{"compound": "CeRuSi2", "space_group": "P21/m", "method": "r2SCAN", "largest sphere-integrated spin magnetisation [μ_B]": 0.81}